- gaseous MoMe(CO)2, name: dicarbonyl(methyl)molybdenum: r2SCAN-D4//ωB97X-D3(BJ) electronic energy of the quartet relative to the doublet 0.52 eV
- one Al atom on free-standing pristine monolayer 1T-PtSe2, where it lands, in a periodic sheet of 48 atoms: HSE06+rVV10 on r2SCAN+rVV10 geometries (remark: the spin state depends on the k-mesh) highest filled level relative to the vacuum (on the atom's side) -4.73 eV, lowest empty level relative to the vacuum (on the atom's side) -4.32 eV
- solid Ru(C5Me5)(C10H11) (C10H11 has SMILES [CH2-]C(C)=Cc1ccccc1), molecular crystal, space group P21/c, 4 formula units per primitive cell: rev-vdW-DF2 density 1.500 g/cm³, lattice constant along the unique axis 7.071 Å
- Cu(111) (clean surface), Cl atom (in CH3Cl2Si; bonded to Si, and to Cu of the surface) of reacted SiMeCl3 (split into CH3Cl2Si (on Cu) and Cl (on Cu)), areal coverage of 1.14 per square nanometer: r2SCAN on r2SCAN+rVV10 geometries (remark: other products may be lower) Bader charge of Cl (ground state) -0.72 e, Bader charge of Cl (with the core hole, counting its charge) -0.08 e, adsorbate's gain of Bader electrons with the core hole (which overstates the charge transfer) 0.60
- the gas-phase reaction ZnEt2 → ZnHEt + C2H4: r2SCAN-D4//PBE0-D3(BJ) (remark: not checked against measurements) reaction enthalpy at 298 K 107.8 kJ/mol
- solid Os(acac)3, molecular crystal, space group P21/c, 4 formula units per primitive cell, hypothetical packing copied from the Ru analogue, an ordered model of a disordered crystal: rev-vdW-DF2 (remark: this method missed its lab check on differences between like compounds; this functional's sublimation energies depend on the pseudopotentials) static sublimation energy (no vibrations) 145.9 kJ/mol, sublimation enthalpy at 298 K (estimated as the static energy minus 2RT) 141.0 kJ/mol, energy to separate the crystal into unrelaxed molecules 153.3 kJ/mol, energy change of a free molecule on relaxing from its shape in the crystal -7.4 kJ/mol
- trisilicon tetranitride, Si PKA, structure: β-Si3N4, coordination: 4 N, cell: 182 atoms, temperature: 0 K, knock-on direction: [0.23 0.03 -0.26 1], angle from direction to a bonded neighbor: 60°, impact parameter: 1.2 Å to N 3.4 Å ahead, recoil energy: 35.7 eV, one trajectory: PBEsol on r2SCAN geometries (remark: not checked against measurements; run without spin, though a magnetic state lies lower) energy stored in the relaxed damage 13.69 eV
- wurtzite GaN with Ca on 25% of the cation sites and Zr on 25% of the cation sites, stress-free, one quasi-random Ga24Ca12Zr12N48 cell: r2SCAN+rVV10 (remark: not checked against measurements) electromechanical coupling kt² 21.5 %
- CuAl2 (I4/mcm), free-standing 0.8 nm thick (100) film, 8 atomic layers, both faces Al-terminated and cut 1.09 Å above the next Al layer, with 3.5 F atoms/nm² adsorbed in an ordered layer on the top face: PBEsol on rescaled r2SCAN geometries (remark: not checked against measurements) adsorption energy per F atom (against ½ F2, negative if bound, without zero-point energy) -4.26 eV
- reaction [Ni(H2O)6]²⁺ + C5HF6O2⁻ ⇌ [Ni(C5HF6O2)(H2O)4]⁺ + 2 H2O in aqueous solution, ligand, in any protonation state: hexafluoroacetylacetonate: ωB97M-V/C-PCM//B3LYP-D4 with no outer waters (remark: the same calculation in ωB97M-V/SMD missed its lab check) log10 of the binding constant at 25 °C 11.3
- indium gallium zinc oxide (P2/m), Tc replacing Ga, Ga and Zn ordered in rows, charge +2, spin 1, about Cs symmetry, nucleus: Tc with 5 O at 1.78 to 2.10 Å, part of the defect and with the most spin: DD-PBE0 on HSE06 geometries net spin on the atom (in its Voronoi cell) 1.487 electrons
- C2H5* → C2H4* + H* on Ir(111): harmonic transition-state theory on rev-vdW-DF2 (remark: this method missed its lab check on barriers) log10 of the forward rate constant in s⁻¹ (200 °C) 9.2, log10 of the forward rate constant in s⁻¹ (300 °C) 9.8, log10 of the forward rate constant in s⁻¹ (400 °C) 10.2, log10 of the backward rate constant in s⁻¹ (300 °C, per site at unit coverages) 6.7
- La–Si co-doped polar o-phase Hf0.5Zr0.5O2 (Pca2_1) with La on 6.25% and Si on 3.12% of cation sites, compensated by vacancies on 1.56% of O sites, σ = 0, Zr15Hf14La2SiO63 SQS (one configuration), monodomain, direction 1 = longest axis, direction 3 = +P defined from the fluorite structure: HSE06 (remark: not checked against measurements) piezoelectric constant d33 -1.4 pm/V, piezoelectric constant d31 -3.1 pm/V, piezoelectric constant d32 -2.6 pm/V, piezoelectric constant d15 0.1 pm/V, piezoelectric constant d24 9.6 pm/V, piezoelectric constant d33,f of a clamped film (along c) -3.20 pm/V
- gas-phase ligand-exchange reaction TiBr4 + Al(C2H5)3 → Ti(C2H5)Br3 + Al(C2H5)2Br: transition-state theory with Eckart tunneling on ωB97M-V//ωB97X-D3(BJ) (remark: not checked against measurements; overstated, as the saddle lies below the reactants) log10 of the reaction probability per collision (100 °C, high-pressure limit) -4.4, log10 of the reaction probability per collision (200 °C, high-pressure limit) -4.8, log10 of the reaction probability per collision (300 °C, high-pressure limit) -5.0, log10 of the reaction probability per collision (400 °C, high-pressure limit) -5.2
- TaP (I41md), free-standing 1.71 nm thick (001) film, 12 atomic layers, unlike faces with the top one Ta-terminated, 300 K, current along the less conductive in-plane <100> axis: PBEsol on rescaled r2SCAN geometries (remark: not checked against measurements; functionals differ widely on its moments) ballistic conductance per width 8.72 G₀/nm, ballistic conductance per cross-sectional area 0.398 ×10¹⁵ S/m², ratio to the bulk's ballistic conductance per area 7.80, ratio to the bulk's conductivity (at the same constant relaxation time) 4.74
- clean h-La2O3(0001), reaction La* + MoF6(g) → [1 Mo in La's place, with 3 F adsorbed]* + LaF3(g) at a top La atom (originally bonded to 6 O), simulation cell with a 1.20 nm² cross-section parallel to the surface: r2SCAN+rVV10 (remark: not checked against measurements) reaction energy of the conversion -4.40 eV
- SiH2Cl(ads) → SiHCl(ads) + H(ads) on hexagonal MoSi2(10-11) (Si termination): harmonic transition-state theory on optB88-vdW//rev-vdW-DF2 (remark: the same calculation in rev-vdW-DF2 missed its lab check on barriers; a pose with a barely broken bond is lower; no saddle, as the path falls straight to the products) log10 of the forward rate constant in s⁻¹ (200 °C) 13.0, log10 of the forward rate constant in s⁻¹ (300 °C) 13.0, log10 of the forward rate constant in s⁻¹ (400 °C) 12.9
- bare NiSi(010), in the setting Pnma, whose b is the shortest axis, Cl atom (bonded to Ti) of intact adsorbed TiCl4, coverage 0.89 per nm²: r2SCAN ΔSCF on r2SCAN+rVV10 geometries (remark: not checked against measurements; the thin slab distorts; the surface is metastable, as it has a lower form; may be in another magnetic state; at best metastable, as a reacted form is lower) core-level Cl 2p3/2 binding-energy shift (relative to Cl bonded to Ti in gaseous TiCl4, after adding the adsorbate-free surface's work function) -3.32 eV, initial-state part of the Cl 2p3/2 shift (relative to Cl bonded to Ti in gaseous TiCl4, after adding the adsorbate-free surface's work function) -0.54 eV, final-state (screening) part of the Cl 2p3/2 shift (relative to Cl bonded to Ti in gaseous TiCl4, after adding the adsorbate-free surface's work function) -2.78 eV
- gas-phase reaction HfBr4 + H2S → HfBr3(SH) + HBr: PBE0-D3(BJ) (remark: not checked against measurements; the saddle lies below the separated products; the barrier from the reactants' complex may be much higher) activation enthalpy at 298 K (one step, from separated reactants) 54.7 kJ/mol, activation entropy at 298 K and 1 bar (one step, from separated reactants) -131 J/(mol K)
- gas-phase dissociative electron attachment e⁻ + Ti(C5Me5)(OMe) → Ti(OMe)⁻ + C5Me5: B2GP-PLYP-D3(BJ)//ωB97X-D3(BJ) (remark: not checked against measurements) thermochemical threshold energy at 0 K 3.86 eV
- pair of neutral Ne and Sn atoms in vacuum, lowest-lying state found, measured from the free-atom dissociation limit: scalar-relativistic CCSD(T) (remark: not checked against measurements) interaction energy (0.5 Å apart) 989.6 eV, interaction energy (0.6 Å apart) 560.1 eV, interaction energy (0.7 Å apart) 338.0 eV, interaction energy (0.8 Å apart) 215.8 eV, interaction energy (0.9 Å apart) 141.3 eV, interaction energy (1 Å apart) 89.20 eV
- H-saturated 4H-SiC(000-1), reaction H* + H* → H2(g) (recombinative desorption) at two neighbouring top atoms (C-H and C-H), cell cross-section 0.98 nm² parallel to the surface: ωB97M-V//r2SCAN+rVV10 (remark: r2SCAN+rVV10 missed its lab check on barriers; a spin crossing wasn't calculated) activation barrier 5.13 eV
- H-covered Si(001)-2×1, strained by −1.5% in its plane, reaction SiH4(g) + H* → SiH3* + H2(g) (exchange with a surface group; the molecule's Si atom gives one of its own H atoms to the leaving group, and takes the surface's) at a surface Si atom, cell cross-section 2.29 nm² parallel to the surface: ωB97M-V//r2SCAN+rVV10 with a CCSD(T) cluster correction (remark: not checked against measurements) activation barrier (from the adsorbed state) 2.62 eV, transition-state energy (relative to the separated reactants) 2.37 eV, reverse barrier (from the adsorbed products) 2.56 eV, overall barrier (largest rise from any state to a later one, desorption included) 2.62 eV
- SiO2 (amorphous, 4.1 surface OH per nm²), C atom (in C5H9N2, which has no bond to the surface; bonded to H, C and N; one of 2 alike) of reacted 1,3-dimethylimidazol-2-ylidene (turned into C5H9N2 (with H from the slab, with no bond to the surface)), areal coverage of 0.69 per square nanometer: HSE06 ΔSCF on r2SCAN+rVV10 geometries (remark: its lab check passed, but had no case like this; one small patch, and a learned potential made the glass; the surface is metastable, as it has a lower form; other products may be lower) core-level C 1s binding energy (from the vacuum level of the adsorbate-free surface, calibrated to one measured line) 292.19 eV
- bare W(110) slab, reaction Mo(PhEt)2 → C16H19Mo* + H* (by C-H scission; Mo(PhEt)2 = bis(ethylbenzene)molybdenum) at a full inhibitor layer of butanethiol (bound by BuSH → C4H9* + S* + ½ H2; 2.7 per nm²), less one molecule per cell,, surface cell area 1.48 nm², p = 10 Pa: transition-state theory on r2SCAN+rVV10 (remark: not checked against measurements; with estimated vibrations) log10 of the prefactor of the reaction from the adsorbed state in s⁻¹ (250 °C) 11.6, log10 of the rate constant of the reaction from the adsorbed state in s⁻¹ (250 °C) 11.7, log10 of the reverse rate constant in s⁻¹ (250 °C) 3.6
- H-terminated In0.25Ga0.75N(0001) apart from the reaction site, reaction NH3(g) + CH3* → NH2* + CH4(g) (exchange with a surface group; the molecule's H atom bonds to the surface group's C atom, and the rest of the molecule stays on the surface) at a surface Ga atom, three out of four top-layer atoms carry H, as does an Ga next to the site, 1.11 nm² simulation cell: RPBE//r2SCAN+rVV10 (remark: not checked against measurements; one random arrangement of the alloy) activation barrier (from the adsorbed state) 1.46 eV, transition-state energy (relative to the separated reactants) 0.47 eV, reverse barrier (from the adsorbed products) 0.60 eV
- N on O's site in amorphous In-Ga-Zn oxide (In:Ga:Zn = 2:1:1), at an O site originally bonded to Ga at 1.86 Å, Ga at 1.88 Å, Zn at 2.10 Å, In at 2.14 Å: HSE06 (relaxed in HSE06) (remark: a learned potential made the glass; not checked against measurements, and a related check on crystals missed; one site in one model) transition level below conduction band (+1/0) 0.49 eV, transition level below conduction band (0/-1) 1.44 eV, transition level above valence band (+1/-1) 1.37 eV, transition level above valence band (+1/0) 1.84 eV, transition level above valence band (0/-1) 0.89 eV
- A15 Mo3Al (Pm-3n), r2SCAN structure: r2SCAN + SOC product ρλ of resistivity and mean free path (constant mean free path) 14.5 ×10⁻¹⁶ Ω m²
- interstitial O2 molecule in a-InZnO with In:Zn = 1:1, at a site beside a void where it rests at charge -1 as a superoxide ion, with O bonded to Zn at 1.99 Å, Zn at 2.09 Å, and O bonded to Zn at 2.32 Å, In at 2.41 Å, Fermi level at the conduction band minimum, against O2 gas: DD-PBE0 (remark: a learned potential made the glass; not checked against measurements, and a related check on crystals missed; without dispersion; one site in one model) formation energy (charge -1) 1.05 eV
- gaseous BOF2⁺, triplet, cation of: difluorooxoboron: ωB97X-D3(BJ) zero-point energy 0.287 eV
- gas-phase reaction Ru(C2H5)Cp(CO)2 + HOSiH2OSiH2OH → Ru(OSiH2OSiH2OH)Cp(CO)2 + C2H6, second reactant: a molecular model of a pair of neighbouring silanols; surface modeled: silica: transition-state theory with Eckart tunneling on ωB97M-V//ωB97X-D3(BJ) (remark: not checked against measurements; a proton relay through the neighboring OH wasn't searched, and can be far lower; a lower saddle may exist) log10 of the reaction probability per collision (100 °C, high-pressure limit) -25.0, log10 of the reaction probability per collision (200 °C, high-pressure limit) -21.3, log10 of the reaction probability per collision (300 °C, high-pressure limit) -18.9, log10 of the reaction probability per collision (400 °C, high-pressure limit) -17.2
- 5-layer stack of BN in Ab Bc Ab Bc Ca stacking, sites labeled bottom to top, uppercase for anions and lowercase for cations: LDA (remark: not checked against measurements) spacing between the facing atomic planes of layers 1 and 2 (from the bottom) 3.227 Å, spacing between the facing atomic planes of layers 2 and 3 (from the bottom) 3.228 Å, spacing between the facing atomic planes of layers 3 and 4 (from the bottom) 3.229 Å, spacing between the facing atomic planes of layers 4 and 5 (from the bottom) 3.228 Å